DFT results

Q: What does r2SCAN+rVV10 give for a neutral V_Tl center in tetragonal thallium indium ditelluride in I4/mcm (Tl-rich)?
A: The formation energy is 1.14 eV.

Q: What does DFT (r2SCAN) give for a neutral O vacancy in MnAlSiO5 in Pnnm (O-rich)?
A: The formation energy is 4.15 eV.

Q: What does r2SCAN+rVV10 give for a neutral V_W center in hexagonal W₅N₆ in P6₃/mcm (W-rich)?
A: The formation energy is 0.97 eV.

Task: estimate the r2SCAN+rVV10 result for a neutral V_In center in tetragonal In₂GeSe in I4̄2d (In-rich).
Answer: formation energy 2.33 eV

Task: estimate the DFT (r2SCAN) result for a neutral V_O center in β-HfB₂O₅ (O-rich).
Answer: formation energy 6.51 eV

Q: What does r2SCAN+rVV10 give for a neutral Ag vacancy in AgZnGaTe3 in Cm (Ag-rich)?
A: The formation energy is 0.18 eV.

Task: estimate the hybrid DFT (HSE06) result for a neutral V_O center in 3R-copper gallium oxide (O-rich).
Answer: formation energy 4.78 eV

Task: estimate the r2SCAN+U result for a neutral V_O center in pyrochlore Lu₂Ru₂O₇ (O-rich).
Answer: formation energy 3.69 eV

Task: estimate the DFT (r2SCAN) result for a neutral Se vacancy in K4Sn3Se8 in Ccce (Se-rich).
Answer: formation energy 1.32 eV

Q: What does DFT (r2SCAN) give for a neutral V_Pb center in monoclinic PZT 40/60 in Cm (Pb-rich)?
A: The formation energy is 4.16 eV.

Q: What does DFT (r2SCAN) give for a neutral V_N center in tetragonal NaMgN in P4/nmm (N-rich)?
A: The formation energy is 2.45 eV.

Q: What does DFT (r2SCAN) give for a neutral V_N center in tetragonal Ti₅N₄ in I4/m (N-rich)?
A: The formation energy is 3.67 eV.

Task: estimate the r2SCAN+rVV10 result for a neutral Hg vacancy in Hg2ZnTe3 in Cc (Hg-rich).
Answer: formation energy 1.19 eV

Task: estimate the DFT (r2SCAN) result for a neutral V_Cd center in tetragonal KAuCd₃ in I4mm (Cd-rich).
Answer: formation energy 0.50 eV

Task: estimate the DFT (r2SCAN) result for a neutral V_Fe center in orthorhombic MnFe₁₄Al in Cmmm (Fe-rich).
Answer: formation energy 1.50 eV

Q: What does DFT (r2SCAN) give for a neutral V_Mn center in monoclinic MnIr₅ in P2/m (Mn-rich)?
A: The formation energy is 2.61 eV.

Task: estimate the DFT (r2SCAN) result for a neutral V_Mg center in cubic ScMg₂Ag in F4̄3m (Mg-rich).
Answer: formation energy 0.26 eV

Task: estimate the DFT (r2SCAN) result for a neutral v_O center in orthorhombic CuCdVO₄ in Cmcm (O-rich).
Answer: formation energy 4.17 eV

Task: estimate the DFT (r2SCAN) result for a neutral Fe vacancy in CaFe2Si2 in I4/mmm (Fe-rich).
Answer: formation energy 1.72 eV

Q: What does DFT (r2SCAN) give for a neutral V_Fe center in tetragonal Fe₃Pd₄Cu in P4/mmm (Fe-rich)?
A: The formation energy is 1.23 eV.

Task: estimate the DFT (r2SCAN) result for a neutral V_Y center in monoclinic Y₃Rh₇Ge₄ in C2/m (Y-rich).
Answer: formation energy 4.08 eV

Q: What does DFT (r2SCAN) give for a neutral V_Pd center in tetragonal Pd₃Cu in I4/mmm (Pd-rich)?
A: The formation energy is 1.27 eV.

Task: estimate the r2SCAN+rVV10 result for a neutral V_Se center in tetragonal Hg₂GeSe₄ in I4̄ (Se-rich).
Answer: formation energy 1.61 eV

Task: estimate the DFT (r2SCAN) result for a neutral V_Ti center in hexagonal zinc metatitanate (Ti-rich).
Answer: formation energy 13.56 eV

Q: What does DFT (r2SCAN) give for a neutral V_Sr center in orthorhombic Sr₃Ag₄Al₄ in Immm (Sr-rich)?
A: The formation energy is 2.52 eV.

Q: What does DFT (r2SCAN) give for a neutral V_N center in monoclinic HfTi₄N₄ in C2/m (N-rich)?
A: The formation energy is 3.54 eV.

Q: What does r2SCAN+rVV10 give for a neutral Cu vacancy in BaYCuTe3 in Cmcm (Cu-rich)?
A: The formation energy is 0.39 eV.

Q: What does DFT (r2SCAN) give for a neutral V_Ca center in orthorhombic Ca₂PtN₂ in Immm (Ca-rich)?
A: The formation energy is 2.63 eV.

Task: estimate the r2SCAN+rVV10 result for a neutral V_Se center in orthorhombic Li₂HfSe₂S in Immm (Se-rich).
Answer: formation energy 3.59 eV

Task: estimate the DFT (r2SCAN) result for a neutral Mn vacancy in Mn2Pt5Ge in Pbam (Mn-rich).
Answer: formation energy 1.74 eV

Q: What does DFT (r2SCAN) give for a neutral V_O center in monoclinic barium iridate in C2/c (O-rich)?
A: The formation energy is 2.76 eV.

Task: estimate the DFT (r2SCAN) result for a neutral V_Pt center in hexagonal La₄Pt₃Te in P6₃/mmc (Pt-rich).
Answer: formation energy 2.44 eV